Computed values

* ScF3(100) surface at its five-coordinated site, reaction Sc(N2H4)2* + 3 F* → Sc vacancy + ScF3(N2H4)2(g) at a top Sc atom (originally bonded to 5 F), 1.62 nm² cell: r²SCAN+rVV10 (remark: not checked against measurements; a state may be metastable; includes a rearrangement of the surface; the vacancy's form may be peculiar to r2SCAN+rVV10) desorption energy of the etch product 5.94 eV
* α-AlF3(01-12) with one added AlF3 unit, reaction Al(CF3COO)3* → Al(CF3COO)3(g) at the added Al atom (originally bonded to 5 F), 1.92 nm² cell: ωB97M-V//r²SCAN+rVV10 (remark: not checked against measurements; a state may be metastable) desorption energy of the etch product 4.37 eV
* amorphous HfOF2, reaction Hf(py)* + 4 F* → Hf vacancy + HfF4(py)(g) (py = pyridine) at a top Hf atom (originally bonded to 6 F), 1.39 nm² cell: r²SCAN+rVV10 (remark: not checked against measurements; a state may be metastable; one site of one small amorphous model) desorption energy of the etch product 3.14 eV
* GaF3(01-12) at its fivefold site, reaction Ga(CF3COO)2* + F* → Ga vacancy + GaF(CF3COO)2(g) at a top Ga atom (originally bonded to 5 F), 2.01 nm² cell: rev-vdW-DF2//r²SCAN+rVV10 (remark: not checked against measurements; a state may be metastable) desorption energy of the etch product 4.29 eV